Computed values

BiTe₂Br₄ in P1̄, point defect Sb_{Te} (site 2 of 2), 1 in every 8 substituted by rVV10 → energy of substitution 0.3 eV
Ba₂ZnNSb in P2₁/m by r2SCAN meta-GGA → harmonic mean of the directional hole effective masses 0.253 m0